r²SCAN + spin-orbit coupling run on Rb2SeBr4Cl2 (#139) finished: valence-band spin splitting = 0.00 meV, k-linear spin-splitting coefficient of the valence band = 0.00 eV Å, conduction band spin-splitting energy = 0.00 meV, SOC-induced spin-splitting parameter α (conduction band) = 0.00 eV Å
r²SCAN + spin-orbit coupling run on sodium copper cadmium sulfide NaCuCdS2 (#156) finished: valence-band spin splitting = 0.00 meV, conduction band spin-splitting energy = 0.00 meV
r²SCAN + spin-orbit coupling run on KSn2As3O12 (#167) finished: valence-band spin splitting = 0.00 meV, k-linear spin-splitting coefficient of the valence band = 0.00 eV Å, conduction band spin-splitting energy = 0.00 meV, SOC-induced spin-splitting parameter α (conduction band) = 0.00 eV Å
r²SCAN + spin-orbit coupling run on lead tin telluride Pb3SnTe4 (#31) finished: valence-band spin splitting = 61 meV, conduction band spin-splitting energy = 32 meV
r²SCAN + spin-orbit coupling run on lanthanum copper tin sulfide LaCuSnS3 (#11) finished: valence-band spin splitting = 0.00 meV, k-linear spin-splitting coefficient of the valence band = 0.00 eV Å, conduction band spin-splitting energy = 0.00 meV, SOC-induced spin-splitting parameter α (conduction band) = 0.00 eV Å
r²SCAN + spin-orbit coupling run on BeCaTeO5 (#15) finished: valence-band spin splitting = 0.00 meV, k-linear spin-splitting coefficient of the valence band = 0.00 eV Å, conduction band spin-splitting energy = 0.00 meV, SOC-induced spin-splitting parameter α (conduction band) = 0.00 eV Å
r²SCAN + spin-orbit coupling run on Rb2AuGaH6 (Cm) finished: valence-band spin splitting = 19 meV, conduction band spin-splitting energy = 170 meV
r²SCAN + spin-orbit coupling run on CuYSrTeSe2 (#63) finished: valence-band spin splitting = 0.00 meV, k-linear spin-splitting coefficient of the valence band = 0.00 eV Å, conduction band spin-splitting energy = 0.00 meV, SOC-induced spin-splitting parameter α (conduction band) = 0.00 eV Å
r²SCAN + spin-orbit coupling run on Sr2GeBr6 (P21/c) finished: valence-band spin splitting = 0.00 meV, k-linear spin-splitting coefficient of the valence band = 0.00 eV Å, conduction band spin-splitting energy = 0.00 meV, SOC-induced spin-splitting parameter α (conduction band) = 0.00 eV Å
r²SCAN + spin-orbit coupling run on chkalovite (BeNa2Si2O6) finished: valence-band spin splitting = 0.00 meV, conduction band spin-splitting energy = 0.00 meV
r²SCAN + spin-orbit coupling run on IrPCl2 (P3m1) finished: valence-band spin splitting = 420 meV, conduction band spin-splitting energy = 110 meV
r²SCAN + spin-orbit coupling run on francium sodium fluoride FrNa2F3 (#139) finished: valence-band spin splitting = 0.00 meV, k-linear spin-splitting coefficient of the valence band = 0.00 eV Å, conduction band spin-splitting energy = 0.00 meV, SOC-induced spin-splitting parameter α (conduction band) = 0.00 eV Å
r²SCAN + spin-orbit coupling run on Cs2Al2O9As2 (#2) finished: valence-band spin splitting = 0.00 meV, k-linear spin-splitting coefficient of the valence band = 0.00 eV Å, conduction band spin-splitting energy = 0.00 meV, SOC-induced spin-splitting parameter α (conduction band) = 0.00 eV Å
r²SCAN + spin-orbit coupling run on AcOHBr2 (#11) finished: valence-band spin splitting = 0.00 meV, k-linear spin-splitting coefficient of the valence band = 0.00 eV Å, conduction band spin-splitting energy = 0.00 meV, SOC-induced spin-splitting parameter α (conduction band) = 0.00 eV Å
r²SCAN + spin-orbit coupling run on CaNb2O11P2 (#15) finished: valence-band spin splitting = 0.00 meV, k-linear spin-splitting coefficient of the valence band = 0.00 eV Å, conduction band spin-splitting energy = 0.00 meV, SOC-induced spin-splitting parameter α (conduction band) = 0.00 eV Å
r²SCAN + spin-orbit coupling run on ZrVO4F (C2/m) finished: valence-band spin splitting = 0.00 meV, k-linear spin-splitting coefficient of the valence band = 0.00 eV Å, conduction band spin-splitting energy = 0.00 meV, SOC-induced spin-splitting parameter α (conduction band) = 0.00 eV Å